{"formula": "regular C-C bond with added NH near the interface of SiO2 on the polar faces of 4H-SiC (model 4)", "case": "1.1 Å into the 4H-SiC from interface 1, the Si face, (0001), of 4H-SiC against SiO2", "xc": "HISS", "remark": "one site in one model; a lower structure may be missing; the defect moves or rebonds away from this site; its depth differs with its charge; the same calculation in HSE06 missed its lab check", "trap energy ET − EV for the +2/+1 transition, with EV of 4H-SiC [eV]": 0.04, "trap energy ET − EV for the +1/0 transition, with EV of 4H-SiC [eV]": 0.99}